Calculated properties

formula & symmetry & method & shear modulus [GPa] & Young's modulus [GPa] \\
\hline
Au2NbTa2 & I4/mmm & r²SCAN & 71 & 190 \\
Sr5Cr5O14 & Cm & r2SCAN+U & 69 & 174 \\
In3CdAsTe4 & P1 & r2SCAN+rVV10 & 17 & 44 \\
CdTbKTe3 & Cmcm & r2SCAN+rVV10 & 11 & 29 \\
SnSmLi & P63mc & r²SCAN & 44 & 105 \\
MnKPO4 & P-1 & r2SCAN+U & 17 & 44 \\
SnNa4Se4 & P-421c & r2SCAN+rVV10 & 10 & 26 \\
AlSb(BO3)2 & R-3 & r²SCAN & 82 & 213 \\
V3TiC4 & I4/mmm & r²SCAN & 219 & 530 \\
SiSe2 & P42/nmc & r2SCAN+rVV10 & 17 & 44 \\
Cu2NiSc & R-3m & r²SCAN & 52 & 138 \\
alpha-Ta3P & - & r²SCAN & 97 & 254 \\
In5CuTe8 & P-42m & r2SCAN+rVV10 & 16 & 41 \\
Y4AsTe3 & Cmmm & r2SCAN+rVV10 & 38 & 97 \\
ScCuS2 & P3m1 & r²SCAN & 41 & 107 \\
Ta2Se2S & P21/m & r²SCAN & 47 & 118 \\